According to r²SCAN, an O atom (neighbours Zn at 1.92 Å (which has 4 O), In at 2.07 Å (4 O), In at 2.12 Å (4 O); 1.87 Å from the defect) at an O vacancy (charge +2; the missing O was bonded to 1 In, 1 Ga and 1 Zn; nearest metals Zn at 1.8 Å, In at 2.3 Å, Ga at 2.5 Å, Ga at 3.5 Å and In at 4.0 Å) in amorphous InGaZnO4 with a low mass density of 5.24 g cm⁻³ (remark: not checked against measurements; a learned potential made the glass; includes a lasting rearrangement of the glass; without the cell's charged background, about 0.2 eV higher per unit of positive charge; with the core hole its sign may differ) has an O 1s BE shift (initial state only) vs. mean O BE of the defect-free film of 0.57 eV and a ΔEB(O 1s, initial state) with respect to the same site in the defect-free cell of 1.20 eV.

At the r²SCAN level, an O atom (bonded to 2 In and 1 Ga; 4.00 Å from the defect) at interstitial H (charge -1; as H on metal; nearest metals In at 1.8 Å, In at 2.0 Å, Ga at 2.7 Å, In at 3.5 Å and In at 3.6 Å) in amorphous In-Ga-O with In:Ga = 2:1 (remark: not checked against measurements; a learned potential made the glass; usually not the lowest form at this charge; includes a lasting rearrangement of the glass; without the cell's charged background, about 0.2 eV higher per unit of positive charge; with the core hole its sign may differ) shows an O 1s BE shift (initial state only) vs. mean O BE of the defect-free film of -0.27 eV and a ΔEB(O 1s, initial state) with respect to the same site in the defect-free cell of -0.29 eV.

According to r²SCAN, an O atom (bonded to 3 In; 3.27 Å from the defect) at interstitial H (charge -1; as H on metal; nearest metals Ga at 1.6 Å, In at 2.9 Å, In at 3.1 Å, Zn at 3.2 Å and In at 3.3 Å) in amorphous InGaZnO_x (In/Ga/Zn molar ratio 10/1/1) (remark: not checked against measurements; a learned potential made the glass; the structure isn't a minimum in HSE06; usually not the lowest form at this charge; without the cell's charged background, about 0.2 eV higher per unit of positive charge; with the core hole its sign may differ) has an O 1s BE shift (initial state only) vs. mean O BE of the defect-free film of 0.04 eV and a ΔEB(O 1s, initial state) with respect to the same site in the defect-free cell of -0.06 eV.

According to r²SCAN, an O atom (bonded to 1 Ga and 3 Zn; 3.86 Å from the defect) at an O vacancy holding two H (charge +2; as one H on metal and a hydroxyl; the missing O was bonded to 2 Ga and 1 Zn; nearest metals Ga at 1.8 Å, Zn at 2.2 Å, Ga at 2.9 Å, Zn at 3.1 Å and Ga at 3.2 Å) in amorphous Ga-Zn-O with Ga:Zn = 1:1 (remark: not checked against measurements; a learned potential made the glass; without the cell's charged background, about 0.2 eV higher per unit of positive charge; with the core hole its sign may differ) has an O 1s BE shift (initial state only) vs. mean O BE of the defect-free film of 0.70 eV and a ΔEB(O 1s, initial state) with respect to the same site in the defect-free cell of 0.49 eV.

At the r²SCAN level, an O atom (bonded to 2 In and 1 Ga; 3.20 Å from the defect) at interstitial H (charge -1; as H on metal; nearest metals Ga at 1.7 Å, In at 1.9 Å, In at 2.4 Å, Ga at 2.9 Å and Ga at 3.4 Å) in amorphous In-Ga-O with In:Ga = 1:2 (remark: not checked against measurements; a learned potential made the glass; usually not the lowest form at this charge; without the cell's charged background, about 0.2 eV higher per unit of positive charge; with the core hole its sign may differ) shows an O 1s BE shift (initial state only) vs. mean O BE of the defect-free film of -0.80 eV and a ΔEB(O 1s, initial state) with respect to the same site in the defect-free cell of -0.32 eV.

At the r²SCAN level, an O atom (bonded to 2 Ga; 2.71 Å from the defect) at an O vacancy with one H 2.8 Å away (charge -1; as H on metal; the missing O was bonded to 2 Ga and 1 Zn; the metals nearest to the vacant site are Ga at 1.5 Å, Ga at 1.5 Å, Zn at 2.6 Å, Ga at 3.5 Å and Zn at 3.5 Å) in amorphous Ga-Zn-O with Ga:Zn = 2:1 (remark: not checked against measurements; a learned potential made the glass; metals trap two of the electrons; without the cell's charged background, about 0.2 eV higher per unit of positive charge; with the core hole its sign may differ) shows an O 1s BE shift (initial state only) vs. mean O BE of the defect-free film of -1.13 eV and a ΔEB(O 1s, initial state) with respect to the same site in the defect-free cell of -0.47 eV.

At the r²SCAN level, an O atom (bonded to 1 In and 2 Ga; 2.64 Å from the defect) at an O vacancy holding one H (charge -1; as H on metal; the missing O was bonded to 1 In and 2 Ga; nearest metals Ga at 1.6 Å, In at 1.7 Å, Ga at 2.2 Å, Ga at 3.3 Å and In at 3.4 Å) in amorphous In-Ga-O with In:Ga = 1:5 (remark: not checked against measurements; a learned potential made the glass; metals trap two of the electrons, and in HSE06 such forms are almost never as stable as charge +1; includes a lasting rearrangement of the glass; without the cell's charged background, about 0.2 eV higher per unit of positive charge; with the core hole its sign may differ) shows an O 1s BE shift (initial state only) vs. mean O BE of the defect-free film of 0.56 eV and a ΔEB(O 1s, initial state) with respect to the same site in the defect-free cell of 0.02 eV.